1. Pm-3m NdHg(110) on Cc Cu2GeS3(010): r²SCAN+rVV10 (remark: this method failed a lab check: work of separation) work of separation 2.16 J m⁻²
2. CaAg/β-Ga₂O₃(010) contact: r2SCAN interface energy per unit area -1.77 J m⁻²